| crystal | space group | system | method | polarization-dependent absorption edge shift [eV] | optical absorption coefficient α at 589 nm [per μm] | theoretical maximum solar cell efficiency for a film 500 nm thick [%] | independent-particle electronic dielectric constant |
|---|---|---|---|---|---|---|---|
| PbMg8Hg8Cd15Se32 | P-4 | gap: own, wavelength: 589, thickness: 500 | r2SCAN with independent particles and HSEsol's gap | 0.01 | 5.23 | 19.0 | 6.40 |
| ordered Mg0.5Cd0.5Se | P-4m2 | gap: HSE06, wavelength: 589, thickness: 500 | r2SCAN with independent particles and HSE06's gap | 0.09 | 0.00 | 12.6 | 5.11 |